Computed values

With r2SCAN + Boltzmann transport with a constant relaxation time, we obtain for mitrofanovite Pt3Te4 (r2SCAN structure) (remark: this method missed its lab check on Hall coefficients for a constant mean free path; without dispersion, so weakly bound layers or chains may lie too far apart; so anisotropic that a polycrystal's value can lie far from the mean) a low-field Hall coefficient R0 for H ∥ a at T = 295 K of 4.00 ×10⁻¹⁰ m³/C, a normal Hall coefficient at 295 K in a weak magnetic field parallel to c (negative for n-type conduction) of 5.11 ×10⁻¹⁰ m³/C and an ordinary RH at 295 K (low-field limit, directional average, negative if electron-like) of 4.37 ×10⁻¹⁰ m³/C. With LAK + Boltzmann transport with a constant relaxation time, we obtain for V3PN in Cmcm, #63 (r2SCAN structure, axes a < c < b) (remark: the same calculation in r2SCAN missed its lab check on Hall coefficients for a constant mean free path) a low-field Hall coefficient R0 for H ∥ a at T = 295 K of -1.96 ×10⁻¹⁰ m³/C, a weak-field ordinary Hall coefficient at 295 K with the magnetic field along the b axis of -3.46 ×10⁻¹⁰ m³/C, a normal Hall coefficient at 295 K in a weak magnetic field parallel to c (negative for n-type conduction) of -4.52 ×10⁻¹⁰ m³/C and an ordinary RH at 295 K (low-field limit, directional average, negative if electron-like) of -3.31 ×10⁻¹⁰ m³/C. With r2SCAN+SOC + Boltzmann transport with a constant relaxation time, we obtain for La3Os in Pnma (r2SCAN structure, axes c < a < b) (remark: the same calculation in r2SCAN missed its lab check on Hall coefficients for a constant mean free path) a low-field Hall coefficient R0 for H ∥ a at T = 295 K of -6.49 ×10⁻¹⁰ m³/C, a weak-field ordinary Hall coefficient at 295 K with the magnetic field along the b axis of 1.34 ×10⁻¹⁰ m³/C, a normal Hall coefficient at 295 K in a weak magnetic field parallel to c (negative for n-type conduction) of -38.6 ×10⁻¹⁰ m³/C and an ordinary RH at 295 K (low-field limit, directional average, negative if electron-like) of -14.6 ×10⁻¹⁰ m³/C. Calculations on D022 vanadium trialuminide (r2SCAN structure) with PBEsol + Boltzmann transport with a constant mean free path (remark: the same calculation in r2SCAN missed its lab check; the mean Hall coefficient's sign depends on the scattering that is assumed) yield a low-field Hall coefficient R0 for H ∥ a at T = 295 K of -9.42 ×10⁻¹⁰ m³/C, a normal Hall coefficient at 295 K in a weak magnetic field parallel to c (negative for n-type conduction) of 58.9 ×10⁻¹⁰ m³/C and an ordinary RH at 295 K (low-field limit, directional average, negative if electron-like) of 13.4 ×10⁻¹⁰ m³/C. Calculations on KNb4O6 in P4/mmm (r2SCAN structure) with LAK + Boltzmann transport with a constant mean free path (remark: the same calculation in r2SCAN missed its lab check) yield a low-field Hall coefficient R0 for H ∥ a at T = 295 K of 1.14 ×10⁻¹⁰ m³/C, a normal Hall coefficient at 295 K in a weak magnetic field parallel to c (negative for n-type conduction) of 2.42 ×10⁻¹⁰ m³/C and an ordinary RH at 295 K (low-field limit, directional average, negative if electron-like) of 1.56 ×10⁻¹⁰ m³/C. With HSE06 + Boltzmann transport with a constant relaxation time, we obtain for HfBe5 in P6/mmm, #191 (r2SCAN structure) (remark: the same calculation in r2SCAN missed its lab check on Hall coefficients for a constant mean free path) a low-field Hall coefficient R0 for H ∥ a at T = 295 K of 6.70 ×10⁻¹⁰ m³/C, a normal Hall coefficient at 295 K in a weak magnetic field parallel to c (negative for n-type conduction) of 9.44 ×10⁻¹⁰ m³/C and an ordinary RH at 295 K (low-field limit, directional average, negative if electron-like) of 7.61 ×10⁻¹⁰ m³/C. Calculations on KHgAs in P6_3/mmc, #194 (r2SCAN structure) with r2SCAN + Boltzmann transport with a constant relaxation time (remark: this method missed its lab check on Hall coefficients for a constant mean free path; without dispersion, so weakly bound layers or chains may lie too far apart; its Fermi surface is small, so slight doping could change this greatly; it has a gap, or nearly one, in some functional, so may be no metal; the mean Hall coefficient's sign depends on the scattering that is assumed; may not be converged; so anisotropic that a polycrystal's value can lie far from the mean) yield a low-field Hall coefficient R0 for H ∥ a at T = 295 K of -358 ×10⁻¹⁰ m³/C, a normal Hall coefficient at 295 K in a weak magnetic field parallel to c (negative for n-type conduction) of -1240 ×10⁻¹⁰ m³/C and an ordinary RH at 295 K (low-field limit, directional average, negative if electron-like) of -650 ×10⁻¹⁰ m³/C. With LAK + Boltzmann transport with a constant mean free path, we obtain for SrRh2P2 in I4/mmm, #139 (r2SCAN structure) (remark: the same calculation in r2SCAN missed its lab check; the mean Hall coefficient's sign depends on the scattering that is assumed) a low-field Hall coefficient R0 for H ∥ a at T = 295 K of -0.835 ×10⁻¹⁰ m³/C, a normal Hall coefficient at 295 K in a weak magnetic field parallel to c (negative for n-type conduction) of -1.70 ×10⁻¹⁰ m³/C and an ordinary RH at 295 K (low-field limit, directional average, negative if electron-like) of -1.12 ×10⁻¹⁰ m³/C. With LAK + Boltzmann transport with a constant mean free path, we obtain for Pt5P2 in C2/c, #15 (r2SCAN structure, axes b < c < a) (remark: the same calculation in r2SCAN missed its lab check; a component's sign depends on the scattering that is assumed) an ordinary RH at 295 K (low-field limit, directional average, negative if electron-like) of 0.614 ×10⁻¹⁰ m³/C. With r2SCAN + Boltzmann transport with electron-phonon scattering, we obtain for D022 NbPd3 in I4/mmm, #139 (remark: this method missed its lab check on Hall coefficients for a constant mean free path) a low-field Hall coefficient R0 for H ∥ a at T = 295 K of 4.42 ×10⁻¹⁰ m³/C, a normal Hall coefficient at 295 K in a weak magnetic field parallel to c (negative for n-type conduction) of 4.66 ×10⁻¹⁰ m³/C, an ordinary RH at 295 K (low-field limit, directional average, negative if electron-like) of 4.50 ×10⁻¹⁰ m³/C and a Hall mobility μH limited by electron-phonon scattering (T = 295 K, from orientationally averaged quantities) of 34 cm²/(V s). With r2SCAN + Boltzmann transport with a constant relaxation time, we obtain for La2Ni5C3 in P4/mbm, #127 (r2SCAN structure) (remark: this method missed its lab check on Hall coefficients for a constant mean free path) a low-field Hall coefficient R0 for H ∥ a at T = 295 K of 66.7 ×10⁻¹⁰ m³/C, a normal Hall coefficient at 295 K in a weak magnetic field parallel to c (negative for n-type conduction) of 86.4 ×10⁻¹⁰ m³/C and an ordinary RH at 295 K (low-field limit, directional average, negative if electron-like) of 73.3 ×10⁻¹⁰ m³/C. With r2SCAN+SOC + Boltzmann transport with a constant relaxation time, we obtain for CaRh2Si2 in I4/mmm, #139 (r2SCAN structure) (remark: the same calculation in r2SCAN missed its lab check on Hall coefficients for a constant mean free path; the mean Hall coefficient's sign depends on the scattering that is assumed) a low-field Hall coefficient R0 for H ∥ a at T = 295 K of 3.49 ×10⁻¹⁰ m³/C, a normal Hall coefficient at 295 K in a weak magnetic field parallel to c (negative for n-type conduction) of -0.321 ×10⁻¹⁰ m³/C and an ordinary RH at 295 K (low-field limit, directional average, negative if electron-like) of 2.22 ×10⁻¹⁰ m³/C. Calculations on La3Ge3Cl2 in C2/m, #12 (r2SCAN structure, axes b < c < a) with PBEsol + Boltzmann transport with a constant relaxation time (remark: the same calculation in r2SCAN missed its lab check on Hall coefficients for a constant mean free path; without dispersion, so weakly bound layers or chains may lie too far apart; the mean Hall coefficient's sign depends on the scattering that is assumed; so anisotropic that a polycrystal's value can lie far from the mean) yield an ordinary RH at 295 K (low-field limit, directional average, negative if electron-like) of -2.92 ×10⁻¹⁰ m³/C. Calculations on Rh3Pb2S2 in R-3m, #166 (r2SCAN structure) with r2SCAN + Boltzmann transport with a constant relaxation time (remark: this method missed its lab check on Hall coefficients for a constant mean free path) yield a low-field Hall coefficient R0 for H ∥ a at T = 295 K of -5.86 ×10⁻¹⁰ m³/C, a normal Hall coefficient at 295 K in a weak magnetic field parallel to c (negative for n-type conduction) of -0.484 ×10⁻¹⁰ m³/C and an ordinary RH at 295 K (low-field limit, directional average, negative if electron-like) of -4.07 ×10⁻¹⁰ m³/C. With LAK + Boltzmann transport with a constant relaxation time, we obtain for YCu4Al8 in I4/mmm (r2SCAN structure) (remark: the same calculation in r2SCAN missed its lab check on Hall coefficients for a constant mean free path; a component's sign depends on the scattering that is assumed) a low-field Hall coefficient R0 for H ∥ a at T = 295 K of 4.76 ×10⁻¹⁰ m³/C, a normal Hall coefficient at 295 K in a weak magnetic field parallel to c (negative for n-type conduction) of 1.36 ×10⁻¹⁰ m³/C and an ordinary RH at 295 K (low-field limit, directional average, negative if electron-like) of 3.63 ×10⁻¹⁰ m³/C. Calculations on TlCu2S2 in I4/mmm, #139 (r2SCAN structure) with LAK + Boltzmann transport with a constant relaxation time (remark: the same calculation in r2SCAN missed its lab check on Hall coefficients for a constant mean free path; so anisotropic that a polycrystal's value can lie far from the mean) yield a low-field Hall coefficient R0 for H ∥ a at T = 295 K of 2.08 ×10⁻¹⁰ m³/C, a normal Hall coefficient at 295 K in a weak magnetic field parallel to c (negative for n-type conduction) of 2.43 ×10⁻¹⁰ m³/C and an ordinary RH at 295 K (low-field limit, directional average, negative if electron-like) of 2.20 ×10⁻¹⁰ m³/C. Calculations on HfRuSi in P-62m, #189 (r2SCAN structure) with HSE06 + Boltzmann transport with a constant mean free path (remark: the same calculation in r2SCAN missed its lab check; so anisotropic that a polycrystal's value can lie far from the mean) yield a low-field Hall coefficient R0 for H ∥ a at T = 295 K of -4.15 ×10⁻¹⁰ m³/C, a normal Hall coefficient at 295 K in a weak magnetic field parallel to c (negative for n-type conduction) of -10.3 ×10⁻¹⁰ m³/C and an ordinary RH at 295 K (low-field limit, directional average, negative if electron-like) of -6.20 ×10⁻¹⁰ m³/C. With r2SCAN+SOC + Boltzmann transport with a constant relaxation time, we obtain for Na2Ca2Ta3O10 in I4/mmm (r2SCAN structure) (remark: the same calculation in r2SCAN missed its lab check on Hall coefficients for a constant mean free path; the mean Hall coefficient's sign depends on the scattering that is assumed; may not be converged; so anisotropic that a polycrystal's value can lie far from the mean; numerically unsure, as it hardly conducts in one direction) a low-field Hall coefficient R0 for H ∥ a at T = 295 K of -6.09 ×10⁻¹⁰ m³/C, a normal Hall coefficient at 295 K in a weak magnetic field parallel to c (negative for n-type conduction) of -14.6 ×10⁻¹⁰ m³/C and an ordinary RH at 295 K (low-field limit, directional average, negative if electron-like) of -8.91 ×10⁻¹⁰ m³/C. Calculations on Nb5Ga4 in P6_3/mcm, #193 (r2SCAN structure) with HSE06 + Boltzmann transport with a constant relaxation time (remark: the same calculation in r2SCAN missed its lab check on Hall coefficients for a constant mean free path; the mean Hall coefficient's sign depends on the scattering that is assumed) yield a low-field Hall coefficient R0 for H ∥ a at T = 295 K of 6.84 ×10⁻¹⁰ m³/C, a normal Hall coefficient at 295 K in a weak magnetic field parallel to c (negative for n-type conduction) of -14.7 ×10⁻¹⁰ m³/C and an ordinary RH at 295 K (low-field limit, directional average, negative if electron-like) of -0.327 ×10⁻¹⁰ m³/C. With LAK + Boltzmann transport with a constant mean free path, we obtain for Ta5As4 in I4/m, #87 (r2SCAN structure) (remark: the same calculation in r2SCAN missed its lab check; so anisotropic that a polycrystal's value can lie far from the mean) a low-field Hall coefficient R0 for H ∥ a at T = 295 K of 1.12 ×10⁻¹⁰ m³/C, a normal Hall coefficient at 295 K in a weak magnetic field parallel to c (negative for n-type conduction) of -26.8 ×10⁻¹⁰ m³/C and an ordinary RH at 295 K (low-field limit, directional average, negative if electron-like) of -8.19 ×10⁻¹⁰ m³/C. Calculations on Nb3Be2 in P4/mbm (r2SCAN structure) with r2SCAN+SOC + Boltzmann transport with a constant mean free path (remark: the same calculation in r2SCAN missed its lab check) yield a low-field Hall coefficient R0 for H ∥ a at T = 295 K of 1.48 ×10⁻¹⁰ m³/C, a normal Hall coefficient at 295 K in a weak magnetic field parallel to c (negative for n-type conduction) of 3.65 ×10⁻¹⁰ m³/C and an ordinary RH at 295 K (low-field limit, directional average, negative if electron-like) of 2.20 ×10⁻¹⁰ m³/C. With r2SCAN+SOC + Boltzmann transport with a constant mean free path, we obtain for Nb5Ga13 in Cmmm, #65 (r2SCAN structure, axes c < a < b) (remark: the same calculation in r2SCAN missed its lab check; so anisotropic that a polycrystal's value can lie far from the mean) a low-field Hall coefficient R0 for H ∥ a at T = 295 K of 6.79 ×10⁻¹⁰ m³/C, a weak-field ordinary Hall coefficient at 295 K with the magnetic field along the b axis of 7.75 ×10⁻¹⁰ m³/C, a normal Hall coefficient at 295 K in a weak magnetic field parallel to c (negative for n-type conduction) of 8.05 ×10⁻¹⁰ m³/C and an ordinary RH at 295 K (low-field limit, directional average, negative if electron-like) of 7.53 ×10⁻¹⁰ m³/C. With HSE06 + Boltzmann transport with a constant mean free path, we obtain for B2 LuPd (r2SCAN structure) (remark: the same calculation in r2SCAN missed its lab check) a normal Hall coefficient at 295 K (low field, negative for n-type conduction) of -0.740 ×10⁻¹⁰ m³/C. Calculations on Sr3Tl5 in Cmcm, #63 (r2SCAN structure, axes b < a < c) with PBEsol + Boltzmann transport with a constant mean free path (remark: the same calculation in r2SCAN missed its lab check; a component's sign depends on the scattering that is assumed) yield a low-field Hall coefficient R0 for H ∥ a at T = 295 K of -2.57 ×10⁻¹⁰ m³/C, a weak-field ordinary Hall coefficient at 295 K with the magnetic field along the b axis of -3.51 ×10⁻¹⁰ m³/C, a normal Hall coefficient at 295 K in a weak magnetic field parallel to c (negative for n-type conduction) of 2.15 ×10⁻¹⁰ m³/C and an ordinary RH at 295 K (low-field limit, directional average, negative if electron-like) of -1.31 ×10⁻¹⁰ m³/C. With r2SCAN + Boltzmann transport with electron-phonon scattering, we obtain for Li2RhGa in F-43m, #216 (remark: this method missed its lab check on Hall coefficients for a constant mean free path) a normal Hall coefficient at 295 K (low field, negative for n-type conduction) of 0.402 ×10⁻¹⁰ m³/C and a phonon-limited Hall mobility μH at 295 K of 4.9 cm²/(V s). Calculations on Y11Ni4In9 in Cmmm, #65 (r2SCAN structure, axes c < a < b) with LAK + Boltzmann transport with a constant relaxation time (remark: the same calculation in r2SCAN missed its lab check on Hall coefficients for a constant mean free path; the mean Hall coefficient's sign depends on the scattering that is assumed; so anisotropic that a polycrystal's value can lie far from the mean) yield a low-field Hall coefficient R0 for H ∥ a at T = 295 K of -5.20 ×10⁻¹⁰ m³/C, a weak-field ordinary Hall coefficient at 295 K with the magnetic field along the b axis of -6.93 ×10⁻¹⁰ m³/C, a normal Hall coefficient at 295 K in a weak magnetic field parallel to c (negative for n-type conduction) of 7.06 ×10⁻¹⁰ m³/C and an ordinary RH at 295 K (low-field limit, directional average, negative if electron-like) of -1.69 ×10⁻¹⁰ m³/C. With r2SCAN + Boltzmann transport with a constant relaxation time, we obtain for LuAlB4 in Pbam, #55 (r2SCAN structure, axes c < a < b) (remark: this method missed its lab check on Hall coefficients for a constant mean free path; the mean Hall coefficient's sign depends on the scattering that is assumed; so anisotropic that a polycrystal's value can lie far from the mean) a low-field Hall coefficient R0 for H ∥ a at T = 295 K of 4.27 ×10⁻¹⁰ m³/C, a weak-field ordinary Hall coefficient at 295 K with the magnetic field along the b axis of -1.99 ×10⁻¹⁰ m³/C, a normal Hall coefficient at 295 K in a weak magnetic field parallel to c (negative for n-type conduction) of -7.73 ×10⁻¹⁰ m³/C and an ordinary RH at 295 K (low-field limit, directional average, negative if electron-like) of -1.82 ×10⁻¹⁰ m³/C. With LAK + Boltzmann transport with a constant mean free path, we obtain for cubic Laves phase LuIr2 (r2SCAN structure) (remark: the same calculation in r2SCAN missed its lab check; the mean Hall coefficient's sign depends on the scattering that is assumed) a normal Hall coefficient at 295 K (low field, negative for n-type conduction) of 3.77 ×10⁻¹⁰ m³/C. Calculations on C15 NaPt2 (r2SCAN structure) with r2SCAN + Boltzmann transport with a constant relaxation time (remark: this method missed its lab check on Hall coefficients for a constant mean free path) yield a normal Hall coefficient at 295 K (low field, negative for n-type conduction) of 2.10 ×10⁻¹⁰ m³/C. Calculations on CaAuSn in Imm2, #44 (r2SCAN structure, axes a < b < c) with LAK + Boltzmann transport with a constant mean free path (remark: the same calculation in r2SCAN missed its lab check; a component's sign depends on the scattering that is assumed; so anisotropic that a polycrystal's value can lie far from the mean) yield a low-field Hall coefficient R0 for H ∥ a at T = 295 K of -4.78 ×10⁻¹⁰ m³/C, a weak-field ordinary Hall coefficient at 295 K with the magnetic field along the b axis of 15.7 ×10⁻¹⁰ m³/C, a normal Hall coefficient at 295 K in a weak magnetic field parallel to c (negative for n-type conduction) of -11.8 ×10⁻¹⁰ m³/C and an ordinary RH at 295 K (low-field limit, directional average, negative if electron-like) of -0.295 ×10⁻¹⁰ m³/C. Calculations on Hf2GaSb3 in P-4m2, #115 (r2SCAN structure) with r2SCAN+SOC + Boltzmann transport with a constant mean free path (remark: the same calculation in r2SCAN missed its lab check; the mean Hall coefficient's sign depends on the scattering that is assumed; so anisotropic that a polycrystal's value can lie far from the mean) yield a low-field Hall coefficient R0 for H ∥ a at T = 295 K of 3.09 ×10⁻¹⁰ m³/C, a normal Hall coefficient at 295 K in a weak magnetic field parallel to c (negative for n-type conduction) of 2.53 ×10⁻¹⁰ m³/C and an ordinary RH at 295 K (low-field limit, directional average, negative if electron-like) of 2.90 ×10⁻¹⁰ m³/C. Calculations on Ir3Ge7 in Im-3m (r2SCAN structure) with HSE06 + Boltzmann transport with a constant relaxation time (remark: the same calculation in r2SCAN missed its lab check on Hall coefficients for a constant mean free path; its Fermi surface is small, so slight doping could change this greatly) yield a normal Hall coefficient at 295 K (low field, negative for n-type conduction) of 499 ×10⁻¹⁰ m³/C.